## ZrWMoN2(010) slab [Cc], 7.8 Å film
hybrid DFT (HSE06) results
density of states within about 0.2 eV of the Fermi energy: 0.334 states/eV per atom

## TaRu2Ge(100) slab [I4/mmm], 10.3 Å film
hybrid DFT (HSE06) results
density of states within about 0.2 eV of the Fermi energy: 0.530 states/eV per atom

## La4AgAl(101) slab [P4/mmm], 10.9 Å film
DFT (r2SCAN) results
density of states within about 0.2 eV of the Fermi energy: 1.123 states/eV per atom

## Cu2HfP2(10-11) slab [P-3m1], 8.6 Å film
DFT (LDA) results
density of states within about 0.2 eV of the Fermi energy: 0.434 states/eV per atom

## BaMg2Ag2Ga2(10-11) slab [R-3m], 7.8 Å film
hybrid DFT (HSE06) results
density of states within about 0.2 eV of the Fermi energy: 0.460 states/eV per atom

## V3Ru4Ni(100) slab [I4/mmm], 8.4 Å film
BEEF-vdW results
density of states within about 0.2 eV of the Fermi energy: 1.152 states/eV per atom

## Sc4S(10-11) slab [R-3m], 5.8 Å film
DFT (PBEsol) results
remark: doubtful: the cells may differ in a second way, such as a distortion that only some of them made, so their differences needn't come from the stated change
density of states within about 0.2 eV of the Fermi energy: 1.367 states/eV per atom

## ZrRhCuSi2(100) slab [I-4m2], 7.5 Å film
HISS results
density of states within about 0.2 eV of the Fermi energy: 0.497 states/eV per atom